{"formula": "perovskite KTaO₃:Nb (1 Nb_Ta per 8 f.u.)", "case": "unstressed R3m cell, pseudocubic setting a ≤ b ≤ c, monodomain, constant strain, 0 K", "xc": "GGA-PBEsol", "remark": "the same calculation in r2SCAN+rVV10 missed its lab check; functionals disagree on whether it's polar; the soft mode is very sensitive to the pseudopotentials; the cell is polar, so this may be a frozen ferroelectric's response", "lowest principal static dielectric constant": 241, "intermediate principal static dielectric constant": 296, "largest principal static dielectric constant": 296}
{"formula": "amorphous oxide of In and Ga in the atomic ratio 1:2", "case": "O atom (bonded to 3 Ga; 2.51 Å from the defect) at an O vacancy with one H 3.6 Å away (charge -1; as H on metal; the missing O was bonded to 1 In and 2 Ga; the metals nearest to the vacant site are In at 1.5 Å, Ga at 1.7 Å, In at 2.5 Å, Ga at 3.0 Å and Ga at 3.3 Å)", "xc": "r²SCAN", "remark": "such values missed their lab check; a learned potential made the glass; metals trap two of the electrons, and in HSE06 such forms are almost never as stable as charge +1", "nuclear quadrupole coupling constant C_Q of ¹⁷O [MHz]": 4.84, "EFG tensor asymmetry": 0.28}
{"formula": "monoclinic hafnia", "case": "defect pair of Nb incorporated on the Hf sublattice and F incorporated on the O sublattice, charge -1, spin 1/2, on the O site with 3 Hf at a mean 2.08 Å, about C1 symmetry, nucleus: Hf with 7 O at 2.05 to 2.26 Å, 5.69 Å from the atom with the most spin", "xc": "PBEsol on HSE06 geometries", "remark": "hardly checked against measurements for such a metal; this charge is never the stable one; the isotropic part lacks core polarization", "isotropic hyperfine coupling constant of ¹⁷⁷Hf [MHz]": -2.82, "axial part (A∥ − A_iso)/2 of the ¹⁷⁷Hf hyperfine tensor [MHz]": 0.11}
{"formula": "reaction Ru(Me-amd)2(CO)2* → Ru(Me-amd)(CO)2* + Me-amd* on Al-terminated RuAl(100) precovered with 2.5 CH3 per nm²", "case": "1.61 nm² cell, Me-amd: N,N'-dimethylacetamidinate", "xc": "optB88-vdW//rev-vdW-DF2", "remark": "the same calculation in rev-vdW-DF2 missed its lab check on clean surfaces' barriers; the barrier may be far too high, as the path may not begin at the reactant's lowest pose; the clean surface was searched harder than the layer; DFT didn't follow the whole path; the clean surface's value is doubtful; it binds differently on the clean surface", "coverage-induced shift of the transition-state energy from its clean-surface value, both relative to the gas phase [eV]": -0.75}
{"formula": "trinickel aluminide", "sg": "Pm3̄m", "case": "nitrogen trapped by the nickel vacancy, nitrogen uptake from gaseous N₂ at a site bordered by 5 Ni, counting the cost of creating the vacancy by moving one Ni to its elemental phase", "xc": "r²SCAN", "remark": "not checked against measurements; run without spin, though r2SCAN would give the crystal moments", "dissolution energy neglecting zero-point vibrations [eV]": 0.98, "dissolution energy including zero-point vibrational energy [eV]": 1.02}
{"formula": "a single N adatom on bare InAs(110)", "xc": "r2SCAN+rVV10", "remark": "the adatom is metastable, as it's lower once it enters or rearranges the surface", "shortest interatomic distance to As at the equilibrium adsorption site (lowest in energy) [Å]": 1.78, "elevation above the unadsorbed surface's outermost atom at the energetically lowest site [Å]": 0.54, "atoms-in-molecules (AIM) charge at the lowest-energy site [e]": -1.12, "magnitude of the Hirshfeld atomic spin population N↑ − N↓ of the adatom at the minimum-energy site [Bohr magnetons]": 0.59}
{"formula": "amorphous indium gallium zinc oxide with an atomic ratio of In:Ga:Zn = 5:1:3", "case": "Zn atom (bonded to 5 O; 3.31 Å from the defect) at an O vacancy (charge +2; the missing O was bonded to 1 In, 1 Ga and 1 Zn; nearest metals Ga at 1.8 Å, Zn at 2.1 Å, In at 2.4 Å, Zn at 3.3 Å and In at 3.4 Å)", "xc": "r²SCAN", "remark": "such values missed their lab check; a learned potential made the glass; the sign means little, as η is near 1", "⁶⁷Zn quadrupolar coupling constant C_Q [MHz]": -22.7, "EFG tensor asymmetry": 0.92}
{"formula": "wurtzite AlN", "sg": "P63mc", "case": "Ca on Al's site next to Ca on Al's site, charge +1, spin 3/2, about C1 symmetry, nucleus: Al with 4 N at 1.85 to 1.90 Å, 3.54 Å from the atom with the most spin", "xc": "HSE", "remark": "the ground state is unsure; the isotropic part lacks core polarization", "aluminum-27 A-tensor principal value closest to zero [MHz]": -9.36, "²⁷Al principal hyperfine constant A_ii (middle in magnitude) [MHz]": -10.0, "²⁷Al principal hyperfine constant A_ii (largest in magnitude) [MHz]": -10.3}
{"formula": "substitutional Na on the Zr site in amorphous Ni₅₀Zr₅₀", "case": "mean across local environments, one per site", "xc": "PBEsol on r2SCAN geometries", "remark": "the same calculation in r2SCAN missed its lab check; a learned potential made the glass; only 1 site gave a value; sites were chosen for an easy hop of the host's atom", "difference in vacancy-mediated diffusion activation energy from Zr self-diffusion, taken as barrier difference less vacancy binding energy [eV]": -0.21}
{"formula": "Mn at the Σ9 (114)[1-10] symmetric tilt grain boundary in fcc Cu", "case": "substituting for Cu, 0.92 solute atoms per nm²", "xc": "LDA + Landauer transport", "remark": "the same calculation in r2SCAN missed its lab check on pure metals' clean boundaries; a lower structure may exist; what a magnetic solute adds depends strongly on the functional; may not be converged", "impurity-induced excess boundary resistance (resistance × area) [fΩ m²]": 0.044, "Sharvin-corrected specific resistance [fΩ m²]": 0.159, "R̄ [%]": 15.3, "Landauer conductance per unit area [×10¹⁵ S/m²]": 0.9627}
{"formula": "HfZrO4", "sg": "Pc", "case": "F on O's site next to interstitial H, on the O site with 1 Hf + 2 Zr neighbours at a mean 2.11 Å, net spin 1 μB at charge -1 and 0 μB at charge -2", "xc": "DD-r2SCAN", "remark": "one charge is never the lowest (negative U); one vibration describes it poorly; from an extrapolated curve; such values missed their lab check", "Huang–Rhys factor S for relaxation in charge state -2 from the geometry of charge state -1": 75}
{"formula": "silicon carbide", "sg": "P6₃mc", "case": "O_i at the Si-terminated core of the 30° Shockley partial of a basal-plane dislocation, 4H polytype, Burgers vector 1/3⟨1-100⟩, line along ⟨11-20⟩, glide plane (0001), core structure: glide set, with its core atoms paired along the line, one defect per 12.3 Å of line", "xc": "HSE06 on r2SCAN geometries", "remark": "the same calculation in r2SCAN missed its lab check in Si", "segregation energy to the dislocation for charge state 0, sign chosen so that positive means attraction [eV]": 2.54}
{"formula": "uncovered (110) face of molybdenum", "case": "band of the scissor of NH2 bonded to two Mo (2 modes per cell) at the reacting site after the step N2H4 → NH2* + NH2* (N2H4 dissociates at its N-N bond), lateral cell size 1.1 nm²", "xc": "r2SCAN+rVV10", "remark": "not checked against measurements; the product may have lower forms", "surface-normal component of the infrared intensity per cell [km/mol]": 54}
{"formula": "amorphous oxide of In and Zn in the atomic ratio 1:3", "case": "O atom (bonded to 1 In and 3 Zn; 3.36 Å from the defect) at an O vacancy (charge 0; the missing O was bonded to 4 Zn; nearest metals Zn at 1.2 Å, Zn at 1.5 Å, Zn at 2.6 Å, Zn at 3.0 Å and Zn at 3.0 Å)", "xc": "LAK on r2SCAN geometries", "remark": "such values missed their lab check; a learned potential made the glass; it may ionize in a larger cell; includes a lasting rearrangement of the glass", "nuclear quadrupole coupling constant C_Q of ¹⁷O [MHz]": -3.25}
{"formula": "amorphous indium gallium zinc oxide with an atomic ratio of In:Ga:Zn = 1:1:2", "case": "O atom (bonded to 1 Ga and 3 Zn at 1.83 to 2.05 Å), defect-free quenched configuration #7", "xc": "LAK on r2SCAN geometries", "remark": "such values missed their lab check; a learned potential made the glass", "nuclear quadrupole coupling constant C_Q of ¹⁷O [MHz]": -1.80}
{"formula": "cubic boron arsenide", "case": "Sc incorporated on the B sublattice, charge-state-specific ground-state geometry", "xc": "HSE", "remark": "not checked against measurements", "relaxation volume ΔV_rel of the +1 charge state, Fermi energy at the valence band edge [Å^3]": 20.1, "defect relaxation volume in charge state +1 at E_F = E_CBM [Å^3]": 19.0, "dΔE_f/dε for (001) in-plane biaxial strain (positive in tension), q = +1, ε_F = 0 at the VBM [meV/%]": -278, "strain derivative of the defect formation energy for uniaxial stress along [110] (tensile strain positive), charge state +1, E_F at the VBM, minimum over defect orientations [meV/%]": -190, "upper limit over orientations of the formation energy vs. tensile strain slope, uniaxial stress along [110], charge +1, Fermi energy at the valence band edge [meV/%]": -83}
{"formula": "second transition state in the aqueous cleavage of the Ge-H bond of GeH2(SiH3)-H (a cluster model of SiGe) by NH2O⁻", "case": "3 further explicit waters, etchant at 1 mol/L, associative path; at this point: Ge-H breaks and H transfer", "xc": "ωB97M-V/SMD//B3LYP-D4", "Wiberg bond index of the Ge–H bond to the leaving group": 0.18, "IAO partial charge of the central Ge [e]": 0.56, "IAO partial charge of the leaving hydrogen atom [e]": -0.29}
{"formula": "gallium nitride", "case": "Ir incorporated on the Ga sublattice, charge 0, spin 1, about Cs symmetry, nucleus: Ga with 4 N at 1.93 to 1.96 Å, 3.2 Å from the atom with the most spin", "xc": "HSE", "remark": "the isotropic part lacks core polarization", "⁶⁹Ga isotropic hyperfine coupling [MHz]": -12.5, "Ga-69 dipolar hyperfine constant A_dip (A∥ = A_iso + 2A_dip) [MHz]": 0.61}
{"formula": "HF₂⁻-mediated Ge–Si bond breaking with NH₄⁺ participation in the SiGe model compound GeH₃-SiH₃ in water", "case": "3 extra explicit H2O, [preassociated etchant] = 1 M, direct route, no adduct", "xc": "PBE0-D3(BJ)/SMD//B3LYP-D4", "remark": "this method missed its lab check", "G(reactant complex) − G(separated reactants) at 25 °C [kJ/mol]": 29.4, "Gibbs free energy of the transition state (Ge–F formation, Ge–Si cleavage and H transfer) relative to the separated reactants at 25 °C [kJ/mol]": 163.0, "relative free energy of the product complex (PC) at 25 °C, with the sum of the isolated reactants set to zero [kJ/mol]": 32.7}
{"formula": "AlAs (F-43m) with Be on 1.56% of the Al sites (3.4×10²⁰ cm⁻³)", "case": "periodic array of neutral dopants, at the undoped r2SCAN lattice, no spin-orbit coupling", "xc": "LAK on r2SCAN geometries", "remark": "the same calculation in HSE06 missed its lab check", "optical effective mass of the undoped host at the same hole concentration in the rigid-band approximation [m₀]": 0.553, "unscreened plasma energy of the undoped host in the rigid-band approximation at the same hole concentration [eV]": 0.923}
{"formula": "hydrogen interstitial (H_i) in amorphous In-Ti oxide with In:Ti = 5:1", "case": "charge: -1, H–In bonds: 1.79 Å, 1.93 Å, 2.16 Å, H to nearest O: 2.25 Å", "xc": "r²SCAN", "remark": "a learned potential made the glass; this method's wavenumbers just missed their lab check", "ω_max of H (harmonic) [cm-1]": 1788, "Bader net charge on hydrogen [e]": -0.47}
{"formula": "MoC", "sg": "P-6m2", "case": "Be migration by the vacancy mechanism, on Mo's site, paired with a vacancy of Mo", "xc": "optB86b-vdW on r2SCAN geometries", "remark": "not checked against measurements", "E_b(solute–vacancy), with E_b > 0 for attraction [eV]": 0.41}
{"formula": "rock salt AlN with Fe on 16.7% of the cation sites", "case": "stress-free, one quasi-random Al40Fe8N48 cell", "xc": "r2SCAN+rVV10", "remark": "an electronic state is unsure", "cell volume per cation [Å^3]": 16.90, "net cell spin moment with initial moments aligned parallel [Bohr magnetons]": 32}
{"formula": "CH₃NH₂ adsorbed on the ZrAl₃(110) surface, D0₂₃ structure, Al-terminated", "xc": "RPBE//rev-vdW-DF2", "remark": "the same calculation in rev-vdW-DF2 missed its lab check", "E_ads (negative if bound) [eV]": -0.68, "E_form (ref. CH₄(g), NH₃(g), H₂(g)) [eV]": 0.48}